Calculated properties

- MgB2SeS3 (space group Cm): HSE06 lattice constant a 9.752 Å, lattice constant b 5.264 Å, lattice constant c 6.859 Å, density 2.870 g/cm³, mean distance to the nearest neighbour 2.032 Å, β of the conventional cell 133.4 °
- MnRh (space group Pm-3m): PBEsol net moment 2.0 μB/atom
- NbTi5 (space group Cmmm, No. 65): HSE06 energy of formation 0.1 eV/atom
- GeHf3O8 (space group Pmmm, No. 47): r2SCAN volume 12 Å³/atom
- Cd2O6SrTe (space group R-3, No. 148): optPBE-vdW (remark: without LO-TO splitting) top optical phonon 662 cm-1
- CdZn3S3Te (space group P3m1), +1.5% uniaxial strain along [1-100], other dimensions held: HSE06 (remark: without LO-TO splitting) top optical phonon 327 cm-1
- GeHNa (space group P21/m, No. 11): r2SCAN (remark: doubtful; without LO-TO splitting) top optical phonon 1712 cm-1
- Pt3Ti5 (space group P-4m2, No. 115): HSE06 (remark: without LO-TO splitting) top optical phonon 379 cm-1